{"formula": "wurtzite GaN", "sg": "P6₃mc, No. 186", "case": "V_{Ga}–Sn_{Ga} center, charge +1, spin 3/2, about Cs symmetry, nucleus: Ga with 4 N at 1.93 to 1.94 Å, 1.94 Å from the atom with the most spin, mean of 2 alike", "xc": "PBEsol on HSE06 geometries", "remark": "the ground state is unsure", "CQ(⁶⁹Ga) [MHz]": 7.62, "Voronoi spin population of the atom [electrons]": 0.002}